First-principles data

Within r2SCAN+rVV10, C₁₁H₁₃F₃O₇ in P2₁, monoclinic is found to have a heat of formation of -0.7 eV/atom.
BaSrMgSb₂ in Cmc2₁, orthorhombic was studied in r2SCAN+rVV10, where its C11 equals 78.4 GPa, its C12 equals 28.4 GPa, its C13 equals 23.0 GPa, its C22 equals 61.8 GPa, its C23 equals 21.8 GPa and its C33 equals 35.8 GPa.
CoPd3Zn4 in P4/mmm was studied in DFT (r2SCAN), where its C11 equals 222 GPa, its C12 equals 104 GPa, its C13 equals 146 GPa, its C33 equals 166 GPa, its C44 equals 94.5 GPa and its C66 equals 67.9 GPa.
Cs₄Pm₃TmS₈ in R3̄m, rhombohedral was studied in r2SCAN+rVV10, where its electron density-of-states effective mass equals 0.98 m_e, its CB effective density of states at 300 K equals 2.4e+19 cm^-3, its spacing of the two lowest CBs equals 0.01 eV, its hole effective mass m_p* equals 0.97 m_e, its m_h* (DOS) equals 1.9 m_e and its hole effective density of states (Nv) at 300 K equals 6.6e+19 cm^-3.
Sr₃AsN in Pnma, orthorhombic was studied in r2SCAN+rVV10 shifted to the HSE06 gap, where its calculated absorption onset energy minus bandgap equals 0.16 eV, its direct absorption onset at α = 10 μm⁻¹ equals 2.81 eV, its direct optical absorption coefficient α at λ = 589 nm equals 2.8 per μm and its ideal solar cell efficiency for a 0.5 μm thick absorber with direct absorption only equals 24.3 %.
YbGa₂ in P6₃/mmc, hexagonal was studied in DFT (r2SCAN) (remark: metallic, and in good metals electrons carry most of the heat), where its Pugh's ductility index (B/G) equals 1.28, its longitudinal sound velocity equals 3.92 km s⁻¹, its transverse sound velocity equals 2.42 km s⁻¹, its average speed of sound equals 2.67 km s⁻¹, its Debye temperature θ_D equals 293 K and its theoretical minimum κ_L equals 0.66 W/m·K.
Zr₂Mo in C2/m, monoclinic was studied in DFT (r2SCAN), where its number of 4d electrons per zirconium atom in filled states equals 3.0, its barycentre of the filled part of the Zr 4d band referenced to the Fermi energy equals -1.58 eV, its number of 4d electrons per molybdenum atom in filled states equals 5.4 and its barycentre of the filled part of the Mo 4d band referenced to the Fermi energy equals -1.54 eV.
The 121Sb Mössbauer parameters of Cd₂Sn₂Sb₃As in C2, monoclinic was studied in r2SCAN+rVV10, where its site-averaged isomer shift δ_IS (rel. to InSb) equals -0.11 mm/s.
Ag6Zn5 in C2/m was studied in DFT (r2SCAN), where its calculated band gap equals 0.0 eV.
TiTeSe₄ in P2/m, monoclinic was studied in r2SCAN+rVV10, where its C11 equals 31.4 GPa, its C12 equals 12.6 GPa, its C13 equals 13.3 GPa, its C22 equals 108 GPa, its C23 equals 26.0 GPa and its C33 equals 121 GPa.
Within DFT (r2SCAN), CaLa₂Cu₆ in P6/mmm, hexagonal is found to have a calculated band gap of 0.0 eV.
Within DFT (r2SCAN), NaI₃O₈ in P4̄, tetragonal is found to have an electron density-of-states effective mass of 3.6 m_e, a CB effective density of states at 300 K of 1.7e+20 cm^-3, a spacing of the two lowest CBs of 0.00 eV, a hole effective mass m_p* of 4.0 m_e, a m_h* (DOS) of 7.0 m_e and a hole effective density of states (Nv) at 300 K of 4.6e+20 cm^-3.